Simulation summary

With DFT (PBE), we obtain for YSb2O4Cl [P21/c] a volume of 17.0 Å³ per atom.